Computed values

Sc10Sb5As3Se2 (Pm, monoclinic) by r2SCAN => mean interatomic distance between antimony and its 6 nearest neighbouring atoms 2.885 Å, mean interatomic distance between arsenic and its 6 nearest neighbouring atoms 2.781 Å
Sr4Pd8Bi3Sb (Fmm2) by r2SCAN => mean interatomic distance between antimony and its 6 nearest neighbouring atoms 2.715 Å